Computed values

r²SCAN run on Mg2Y2Pt3 (R-3m) finished: energy of formation = -1.04 eV per atom
PET-OMat-S (machine-learned potential) run on V2Al (Fmmm) finished: energy of formation = -0.14 eV per atom
GGA-PBEsol run on PbNb6Se16 (Amm2) finished: energy of formation = -0.45 eV per atom
GGA-PBEsol run on AgSbF4 (Pmn2_1) finished: energy of formation = -1.82 eV per atom
PBEsol+D3 run on Cs4AuI2Cl (P-1) (remark: doubtful: it includes the strain energy of another functional's geometry) finished: energy of formation = -1.55 eV per atom
PET-OMAD-S (machine-learned potential) run on Cd4Mg2SeTe5 (Cm) finished: energy of formation = -0.57 eV per atom
optB88-vdW run on NbMoW4CN5 (Pm) (remark: doubtful: it includes the strain energy of another functional's geometry) finished: energy of formation = -0.49 eV per atom
SCAN run on Ta2CrGe3C6 (P3m1) (remark: doubtful: it includes the strain energy of another functional's geometry) finished: energy of formation = 0.34 eV per atom
LDA run on Fe2Se3 (diiron triselenide) (R-3c) (remark: doubtful: it includes the strain energy of another functional's geometry) finished: energy of formation = -0.37 eV per atom
vdW-DF-cx run on HfZrTi2As2 (Cmmm) (remark: doubtful: it includes the strain energy of another functional's geometry) finished: energy of formation = -1.00 eV per atom
PET-OMat-S (machine-learned potential) run on HfFeNiSi2 (I-4m2) finished: energy of formation = -0.68 eV per atom
WC run on BaNa6P (R-3m) finished: energy of formation = -0.02 eV per atom
MACE-MPA-0 (machine-learned potential) run on V3Cr4 (R-3) finished: energy of formation = -0.07 eV per atom
MACE-MPA-0 (machine-learned potential) run on ZrTiN2H2 (P4mm) finished: energy of formation = -0.86 eV per atom
HSE06+D3(BJ) run on TiSn4 (Cmmm) finished: energy of formation = -0.22 eV per atom
MS2 run on SnGe3S4 (Pmmm) (remark: doubtful: it includes the strain energy of another functional's geometry) finished: energy of formation = -0.19 eV per atom